Computed values

compound  symmetry  method  magnetization M [μB/atom]
Fe4As  R-3m  r2SCAN  2.1
AlVO4  F-43m  r2SCAN  0.0
CeCrOsO6  P312  r²SCAN+U  0.0
IrSeI  C2/m  r²SCAN+rVV10  0.0